DFT-LDA gives a neutral Ge vacancy (site 7 of 8) in Ge$_{8}$SiC [Imm2, No. 44] (periodic cell with 50 atoms) a DOS within ~0.4 eV of E$_{F}$ of 0.117 states/eV per atom. hybrid DFT (HSE06) predicts that CrF$_{5}$ [C2/c, No. 15] (remark: doubtful) has a theoretical widest DOS gap near the Fermi level E$_{F}$ of 2.425 eV. SevenNet-0 (machine-learned potential) gives the (001) Ti$_{2}$TaNbO$_{8}$ surface [Immm, No. 71] (10.1 Å thick) a specific surface energy of 0.63 J/m^2. DFT (PBEsol) gives the (11$\bar{2}$0) Hf$_{2}$CBi surface [P6$_{3}$/mmc, No. 194] (5.1 Å thick) a DOS within ~0.2 eV of E$_{F}$ of 0.628 states/eV per atom.